Within r²SCAN+rVV10, the reaction Mo(MeCp)(CO)2(NO) → O* + C8H7MoNO2* (Mo(MeCp)(CO)2(NO) = dicarbonyl(methylcyclopentadienyl)(nitrosyl)molybdenum) at a full inhibitor layer of acetylacetone (enol) (bound by Hacac → C5H7O2* + ½ H2; 3.4 per nm²) on pristine TiN(100) (1.78 nm² cell) is found to have a Bader net atomic charge of the reacting Ti at the saddle point of 2.02 e, a Bader net atomic charge of the reacting N at the saddle point of -0.61 e and a Bader net atomic charge of the reacting O at the saddle point of -0.80 e.
The reaction MoOF4 → MoF4* + O* (with further changes of bonds) on bare C54-TiSi2(001) (1.57 nm² cell) was studied in r²SCAN+rVV10 (remark: other bonds change too; the slab has a lower form), where its Bader net atomic charge of the reacting Ti at the saddle point equals 1.56 e, its Bader net atomic charge of the reacting Si at the saddle point equals -0.46 e, its Bader net atomic charge of the reacting Mo at the saddle point equals 1.60 e and its Bader net atomic charge of the reacting O at the saddle point equals -1.46 e.
The reaction OH* + aniline → NHPh* + H2O (surface group's replacement) on anatase TiO2(001) with a terminal hydroxyl coverage of 4.7 OH/nm² (1.28 nm² cell) was studied in r²SCAN+rVV10, where its Bader net atomic charge on the reacting Ti atom, transition state equals 2.30 e, its Bader net atomic charge on the reacting O atom, transition state equals -1.23 e, its Bader net atomic charge on the reacting N atom, transition state equals -1.29 e and its Bader net atomic charge on the reacting H atom, transition state equals 0.58 e.